Compound	Space group	System	Functional	Remark	Result
Zr4PdAg3	P4/mmm	-	MS2	doubtful: it includes the strain energy of another functional's geometry	formation energy -0.18 eV per atom
Ag2Al2STeSe2	C2, no. 5	-0.5% biaxial strain in the (001) plane	DFT-r2SCAN	without LO-TO splitting	maximum zone-center phonon frequency (no LO-TO splitting) 416 cm-1
Mn-Pb compound Mn3Pb	P4mm, no. 99	-	DFT-HSE06	-	theoretical electronic band gap 0.00 eV
RbIrF6 (rubidium iridium fluoride)	R-3m, no. 166	-	DFT-HSE06	-	max. atomic spin moment ms 1.126 Bohr magnetons
Ru-Ag-Ni compound Ru2AgNi	P4mm, no. 99	-	DFT-PBEsol	without LO-TO splitting	maximum zone-center phonon frequency (no LO-TO splitting) 243 cm-1
In4AlAs2Bi3	Imm2, no. 44	-	PET-OMAD-S (machine-learned potential)	-	formation energy -0.02 eV per atom
rock-salt MgTe	-	at 1 GPa	DFT-PBEsol	-	mean high-frequency relative permittivity 9.100; direction-averaged lattice contribution to the thermal conductivity at 300 K 6.661 W m-1 K-1; Tr(κL)/3 at 300 K with zero isotopic mass variance 6.821 W m-1 K-1; static refractive index n(0) averaged over directions 3.017; optical anisotropy Δn (ne − no) 0.000
Pt-Ni compound Pt7Ni2	P-31m, no. 162	at 7.5 GPa	DFT-HSE06	-	theoretical electronic band gap 0.00 eV
TiGeO4	Cmmm	+1.5% uniaxial strain along [001]	DFT-r2SCAN	-	lattice constant a 6.350 angstrom; lattice parameter b 6.402 angstrom; lattice parameter c 2.946 angstrom; theoretical density 5.117 g/cm³; ⟨dNN⟩ 1.914 angstrom; shortest center-to-vertex distance in the O coordination polyhedron 1.905 angstrom
AgCuMgSnTe4	I-4, no. 82	-1% uniaxial strain along [001]	DFT-r2SCAN	-	lowest zone-centre optic mode frequency (negative when imaginary) 37.47 cm-1
MgAlGaSnAs4	I-4	at 2 GPa	DFT-HSE06	-	theoretical direct band gap 1.697 eV
In3SbSe2	Immm, no. 71	at 0.5 GPa	DFT (LDA)	-	DOS near EF (about ±0.2 eV) 0.306 states/eV per atom